## monoclinic GeSiO4 (No. 7), (010) slab, 7.1 Å slab
HSE06@PBE results
EA: 4.44 eV

## orthorhombic BiSeCl (No. 62), (010) slab, 4.2 Å slab
PBEsol+D3(BJ) results
EA: 3.22 eV

## monoclinic SnZrS4 (No. 10), 2D form, number of layers: 2
PBE+D3(BJ) results
EA: 6.33 eV

## CdTe, (110) film, about 12 Å thick, with S for the outermost Te
HSE06@PBE results
EA: 4.44 eV

## tetragonal LaSiGeTaO8 (No. 119), (100) slab, 6.9 Å slab
HSE06@PBE results
EA: 3.42 eV

## monoclinic AlGaInN3 (No. 8), (010) slab, 4.9 Å slab
PBEsol results
EA: 4.32 eV

## monoclinic NbYO4 (No. 13), (001) slab, 10.5 Å slab
PBEsol results
EA: 3.72 eV

## beta-Si3N4 (P63/m), (0001) surface, 7.3 Å film
HSE06@PBE results
EA: 3.40 eV
measured: Si3N4 (amorphous): electron affinity 2.1 eV

## wurtzite SiGe, (11-20) slab, 11.9-Å-thick slab passivated with hydrogen
HSE06@PBE results
EA: 3.02 eV

## anti-CdCl2-type Cs2O (R-3m), (11-20) surface, 18.6 Å film
PBEsol+D3(BJ) results
EA: 1.38 eV
measured: Cs2O (R-3m): electron affinity 0.6 eV (n-type)

## hexagonal InAlO3 (No. 194), (10-10) slab, 5.6 Å slab
PBEsol results
EA: 4.50 eV

## AlInGa10Te10Se2, sheet
PBEsol+D3 results
remark: doubtful
EA: 3.58 eV

## rhombohedral AgLaO2 (No. 166), (11-20) slab, 5.8 Å slab
PBE+D3 results
EA: 1.79 eV

## monoclinic BiSbSeTe2 (No. 11), 2D form, layer number N = 1
rev-vdW-DF2 results
EA: 4.41 eV

## Bi2SbAsSe3Te3, 2D form
PBEsol results
remark: doubtful
EA: 4.79 eV

## hexagonal WSeTe (No. 186), 2D form, layer number N = 1
HSE06@PBE results
remark: doubtful
EA: 2.89 eV

## PtSn2S3Se3, neutral S_Sn center (next to 3 S and 3 Se) in a sheet, calculated in a cell of 27 atoms
PBE results
remark: doubtful
EA: 4.62 eV

## rhombohedral Al2AsSb (No. 160), (11-20) slab, 4.2 Å slab
HSE06@PBE results
EA: 3.40 eV

## TlGa3Ge4Te4 (Cm), sheet, 2 layers
PBE0+D3(BJ) results
remark: doubtful: the step to a band edge, which was taken from another method's bands, may not hold here
EA: 3.86 eV

## berndtite (SnS2) (No. 164), 2D form, layer number N = 1
LAK results
EA: 4.98 eV
measured: SnS2 (P-3m1): electron affinity 4.16 eV (single crystal, 300 K, slight surface contamination, possible band bending, XPS and IPES)

## rock-salt MgO, (110) slab, 10.5 Å slab
LDA results
EA: 2.96 eV
measured: MgO (Fm-3m): electron affinity 1 eV

## cassiterite (SnO2), (100) slab, 7.2 Å slab
HSE06@PBE results
EA: 6.21 eV
measured: SnO2 (P42/mnm): electron affinity 4.8 eV

## orthorhombic VTlO3 (No. 57), (010) slab, 11.0 Å slab
r2SCANh results
EA: 3.88 eV

## α-quartz-type CO2, (0001) slab, 7.7 Å slab
PBEsol results
EA: 3.92 eV